[r2SCAN+rVV10] t-ZrO₂ (101) slab in vacuum (P42/nmc, 6 cation layers), indexed on a 3.6 × 3.6 × 5.2 Å cell, bare, doped with 1 N for O and 1 F for O per 45 Å² cell, dopants in the outermost cation layer (remark: not checked against measurements): nearest N–F separation = 4.30 Å, average change in host bond vectors far from the dopant sites = 0.01 Å